Computed values

## SrRhPF [P4/nmm]
PBEsol+DMFT results
maximum dynamically screened moment of a d shell in the paramagnetic state: 0.106 μB
largest instantaneous d-shell magnetic moment: 1.150 μB

## tetragonal TiIrGa$_{5}$ [#123], Ga-site Li (11-fold site), site fraction 1/20
PBEsol+DMFT results
maximum dynamically screened moment of a d shell in the paramagnetic state: 0.120 μB
largest instantaneous d-shell magnetic moment: 1.655 μB